According to DFT (r2SCAN), the (11-20) face of Mg4P6N12Te [R3m, rhombohedral] has a surface energy γ of 1.78 J/m².

At the DFT (r2SCAN) level, the (100) surface of BaCeO3 [Pnma] shows a surface energy γ of 0.91 J/m².

At the DFT (r2SCAN) level, the (211) face of Ba2AuO4 [I4/mmm, tetragonal] shows a surface energy γ of 0.77 J/m².

At the r2SCAN+rVV10 level, the (10-11) face of Ge3Ir2S3 [R-3, rhombohedral] (remark: may be polar) shows a surface energy γ of 1.40 J/m².